formula; space group; case; functional; remark; result
bismuth(III) telluride; -; 2D sheet, parallel-stacked bilayer with Te directly above non-interfacial Te; DFT-HSE06; -; computed lowest direct bandgap 0.901 eV
GaAlAsSb; No. 6; superlattice, 1/1 stacking; PET-OMat-S (machine-learned potential); -; formation energy per atom -0.2 eV/atom
CdBr2; -; sheet, two layers, parallel, Br over a deeper Br; PBE+D3; -; electron affinity 4.2 eV
Co2NiPtSi4; Pmm2; 1 + 1 superlattice; PET-OMat-S (machine-learned potential); -; volume per atom 12 Å^3/atom
Cs2Na2TeS; P21/m; 2 + 2 superlattice; DFT-PBE; -; "average distance from Te to its 4 nearest neighbors 3.166 Å; average distance from S to its 4 nearest neighbors 2.908 Å"
HfCrCN; P3m1; -; HSE03; not the ground state; computed band gap E_g 0.0 eV
NiCoGeSi; No. 6; -; DFT-PBEsol; -; formation energy per atom -0.5 eV/atom
IrNiY; No. 28; superlattice, 2/2 stacking; PET-OMat-S (machine-learned potential); -; volume per atom 17 Å^3/atom
Ir3LuB2; No. 191; -; PET-OMat-S (machine-learned potential); -; volume per atom 13 Å^3/atom
TaS2; -; sheet, two layers, turned 180°, S over Ta; LDA (VWN); -; density of states N(E) averaged over approximately E_F ± 0.2 eV 0.754 states/eV per atom
tantalum(IV) selenide; -; 2D sheet, double layer, 180° relative rotation, Se facing a hollow of the other layer; DFT-PBEsol; -; density of states N(E) averaged over approximately E_F ± 0.2 eV 0.769 states/eV per atom
ZnCd3S2Se2; No. 6; -; PET-OMAD-S+D3(BJ) (machine-learned potential); -; formation energy per atom -0.6 eV/atom
molybdenum(IV) selenide; -; 2D sheet, bilayer, 0° twist, Se atop Se; SevenNet-l3i5+D3(BJ) (machine-learned potential); -; bilayer binding energy 0.427 J m⁻²
Re2Mo2S2Se5Te; P3m1; 2 + 2 superlattice; DFT (LDA); -; density of states N(E) averaged over approximately E_F ± 0.4 eV 0.457 states/eV per atom
Nb2TiZrSi4; No. 47; superlattice, 1/1 stacking; DFT-PBE; -; volume per atom 16 Å^3/atom
WMoGe2Si2; No. 65; superlattice, 1/1 stacking; PET-OMat-S (machine-learned potential); -; bulk elastic modulus 183 GPa
ZnCd3Te2Se2; No. 6; -; DFT-PBE; -; directional harmonic mean hole mass ⟨1/m_h*⟩⁻¹ 0.184 m_e
PbSnGe2P2As2; No. 8; superlattice, 1/1 stacking; DFT-PBEsol; -; density of states N(E) averaged over approximately E_F ± 0.4 eV 0.311 states/eV per atom
Y2Ca2RbCsTe6; No. 12; superlattice, 2/2 stacking; MACE-MPA-0 (machine-learned potential); -; volume per atom 41 Å^3/atom
Al2Ga2SiCO2; No. 156; superlattice, 1/1 stacking; DFT-PBE; -; formation energy per atom -0.6 eV/atom
AlScBi2O6; No. 146; superlattice, 1/1 stacking; SevenNet-0 (machine-learned potential); -; "G_H 50.49 GPa; Young's modulus (Voigt–Reuss–Hill average) 130.1 GPa; maximum phonon frequency at Γ (simulation cell) 670.2 cm^-1; Poisson's ratio ν_H in the Hill approximation 0.288; longitudinal sound speed in the polycrystalline material 4.699 km/s; polycrystalline transverse sound velocity 2.563 km/s"
Ni3Co3RuFe; No. 115; superlattice, 1/1 stacking; r²SCAN+rVV10; -; "density of states N(E) averaged over approximately E_F ± 0.4 eV 0.731 states/eV per atom; spin polarization ratio near the Fermi energy -43.16 %; highest spin magnetic moment among all atomic sites 3.019 μ_B"
Al2In2SbAsP2; No. 25; superlattice, 2/2 stacking; PET-OMat-S (machine-learned potential); -; formation energy per atom -0.3 eV/atom
Cd2Zn2S3Te; Pmm2; -; PBE+D3(BJ); -; conduction-band effective mass 0.11 m_e